Calculated properties

* OH-terminated Cu₂O(100) (5.6 bridging groups per nm², a model for native Cu oxide) relative to OH-terminated amorphous SiO₂ (4.1 groups per nm²), initial uptake of tricarbonyl(trimethylenemethane)ruthenium after the inhibitor trimethoxy(propyl)silane (100 Pa; a layer with a one-molecule gap in each cell wherever it stays), precursor at 10 Pa: transition-state theory on rev-vdW-DF2//r2SCAN+rVV10 (no better than guessing on published processes) (remark: this method missed its lab check on sticking probabilities; first steps on ideal surfaces, not a film's selectivity; one patch of a glass that a learned potential made; the limits are for a further step that takes 1 s or no time; the reference surface relaxed to a lower form; the slab has a lower form; this approach missed its lab check on selectivity; uptake on oxidised Cu may be too low) lower limit of log10 of the uptake rate on oxidised Cu over that on SiO2 (150 °C) -7.6, lower limit of log10 of the uptake rate on oxidised Cu over that on SiO2 (250 °C) -7.0, lower limit of log10 of the uptake rate on oxidised Cu over that on SiO2 (350 °C) -5.8, upper limit of log10 of the uptake rate on oxidised Cu over that on SiO2 (150 °C) -1.4, upper limit of log10 of the uptake rate on oxidised Cu over that on SiO2 (250 °C) 1.2, upper limit of log10 of the uptake rate on oxidised Cu over that on SiO2 (350 °C) 3.2